Calculated properties

reaction Co(tmeda)Cl2* → Co(tmeda)Cl* + Cl* on Co/Si-terminated CoSi(100) precovered with 2.6 N(CH3)2 per nm², 1.56 nm² cell, tmeda: tetramethylethylenediamine by optB88-vdW//rev-vdW-DF2 (remark: the same calculation in rev-vdW-DF2 missed its lab check on clean surfaces' barriers; any barrier to entering the layer is left out; no saddle was found on the path) → peak energy of the proposed reaction pathway with respect to the gaseous reactant -2.14 eV
the reaction BH3* → BH2* + H* on Ir(111) precovered with 1.9 hfac per nm², 1.61 nm² cell, hfac: hexafluoroacetylacetonate by rev-vdW-DF2 (remark: this method missed its lab check on clean surfaces' barriers; any barrier to entering the layer is left out; no saddle was found on the path) → peak energy of the proposed reaction pathway with respect to the gaseous reactant -2.50 eV
the reaction Al(CH3)3* → Al(CH3)2* + CH3* on Al/Ir-terminated IrAl(110) precovered with 15.6 Ir per nm², 1.02 nm² cell by r2SCAN+rVV10//rev-vdW-DF2 (remark: the same calculation in rev-vdW-DF2 missed its lab check on clean surfaces' barriers; no saddle, as the path falls straight to the products; a reactant or product has no intact minimum) → peak energy of the proposed reaction pathway with respect to the gaseous reactant -3.13 eV
the reaction Ru(cymene)(chd)* → Ru(chd)* + cymene* on Ru(10-15) precovered with 11.8 H per nm², 1.69 nm² cell, chd: 1,3-cyclohexadiene, cymene: p-cymene by optB88-vdW//rev-vdW-DF2 (remark: the same calculation in rev-vdW-DF2 missed its lab check on clean surfaces' barriers; the barrier may be far too high, as the path may not begin at the reactant's lowest pose; the barrier may be far too high, as the top wasn't joined to the reactant; no saddle, as the path falls straight to the products) → peak energy of the proposed reaction pathway with respect to the gaseous reactant -2.94 eV
reaction Rh(CH2CHCH2)(CO)2* → Rh(CH2CHCH2)(CO)* + CO* on Si-terminated MnP-type RhSi(011) (axes b < a < c) precovered with 12.6 H per nm², 1.58 nm² cell by r2SCAN+rVV10//rev-vdW-DF2 (remark: the same calculation in rev-vdW-DF2 missed its lab check on clean surfaces' barriers; the surface itself rearranges; the layer rearranges into a higher form than its reference, and a lower one may exist; no saddle was found on the path) → peak energy of the proposed reaction pathway with respect to the gaseous reactant -0.53 eV
reaction Rh(C2H4)2(acac)* → Rh(C2H4)(acac)* + C2H4* on Rh(111) precovered with 7.6 CO per nm², 1.57 nm² cell, acac: acetylacetonate by r2SCAN+rVV10//rev-vdW-DF2 (remark: the same calculation in rev-vdW-DF2 missed its lab check on clean surfaces' barriers; the barrier may be far too high, as the path may not begin at the reactant's lowest pose; a lower path may have been missed; any barrier to entering the layer is left out; no saddle was found on the path; the slab's lower magnetic state isn't used) → peak energy of the proposed reaction pathway with respect to the gaseous reactant -1.69 eV
Al(CH3)2Cl* dissociation to Al(CH3)2* + Cl* on the Al/Ni termination of NiAl(110), Cl-precovered at 7.5 nm⁻², 0.94 nm² cell by optB88-vdW//rev-vdW-DF2 (remark: the same calculation in rev-vdW-DF2 missed its lab check on clean surfaces' barriers; no saddle was found on the path) → peak energy of the proposed reaction pathway with respect to the gaseous reactant 0.61 eV, gas-referenced peak energy of the proposed pathway relative to that on the bare surface 1.55 eV
reaction Cu(Me-amd)* → Cu(CH3NC(CH3)NCH2)* + H* on Al-terminated θ-CuAl2(001) precovered with 15.7 Al per nm², 1.46 nm² cell, Me-amd: N,N'-dimethylacetamidinate by rev-vdW-DF2 (remark: this method missed its lab check on clean surfaces' barriers; the surface itself rearranges; no saddle was found on the path) → peak energy of the proposed reaction pathway with respect to the gaseous reactant -3.28 eV